DFT results

Within ωB97M-V/C-PCM//B3LYP-D4, the breaking of the Al-Sb bond in a cluster model of AlSb, AlCl2(H2O)-SbH2, on reaction with OH⁻ in the aqueous phase (3 further explicit waters, etchant at 1 mol/L, hydrolysis) (remark: this method missed its lab check; includes the metal's uptake of water; the metal may hold too few waters) is found to have a G_rel of the reactant complex (RC) at 25 °C, with the infinitely separated reactants set to zero of -97.0 kJ/mol, a Gibbs energy of TS-1 relative to the free reactants, Al-Sb breaks, at 25 °C of -88.3 kJ/mol, a Gibbs energy of the intermediate relative to the separated reactants, with the bond broken and no new group other than water on the metal, 25 °C of -106.5 kJ/mol, a Gibbs free energy change from the isolated reactants to the second transition state (hydrogen transfer) at 25 °C of -99.7 kJ/mol and a Gibbs energy ΔG of the post-reactive complex relative to the reactants at infinite separation (25 °C) of -165.0 kJ/mol.
Within r²SCAN-D4/SMD//B3LYP-D4, the aqueous cleavage of the Si-Si bond of Si(OH)3-SiH2PH2 (a cluster model of phosphorus-doped silicon) by OH⁻ (3 further explicit waters, etchant at 1 mol/L, associative path) (remark: this method missed its lab check) is found to have a G_rel of the reactant complex (RC) at 25 °C, with the infinitely separated reactants set to zero of -23.1 kJ/mol, a first transition-state free energy with respect to infinitely separated reactants (silicon–oxygen bond formation and hydrogen transfer, 25 °C) of 32.5 kJ/mol, a relative free energy ΔG of the adduct IM1 at 25 °C (separated reactants taken as zero) of 15.9 kJ/mol, a relative Gibbs energy ΔG of INT2 (bond cleaved, incoming group bound to the central atom, 25 °C, separated reactants as zero) of -25.9 kJ/mol, a free energy of the H-transfer transition state TS3 relative to the isolated reactants at 25 °C of -24.0 kJ/mol and a Gibbs energy ΔG of the post-reactive complex relative to the reactants at infinite separation (25 °C) of -113.2 kJ/mol.